The Hf_Al–Hf_Al center in alpha-aluminum(III) oxide (charge 0, spin 1, about Ci symmetry, nucleus: Al with 6 O at 1.77 to 2.03 Å, 3.32 Å from the atom with the most spin, mean of 2 alike) was studied in HSE06 hybrid DFT (remark: the ground state is unsure; the isotropic part lacks core polarization), where its principal ²⁷Al hyperfine coupling of smallest magnitude equals 13.2 MHz, its aluminum-27 A-tensor principal value ranked second by magnitude equals 13.4 MHz and its largest-magnitude principal component of A(²⁷Al) equals 16.1 MHz.

Within HSE06 hybrid DFT, a Ru_Al center in w-aluminium nitride (charge +2, spin 1/2, about Cs symmetry, nucleus: Al with 4 N at 1.86 to 1.96 Å, 3.18 Å from the atom with the most spin, mean of 2 alike) (remark: the isotropic part lacks core polarization) is found to have a principal ²⁷Al hyperfine coupling of smallest magnitude of 12.1 MHz, an aluminum-27 A-tensor principal value ranked second by magnitude of 12.5 MHz and a largest-magnitude principal component of A(²⁷Al) of 19.0 MHz.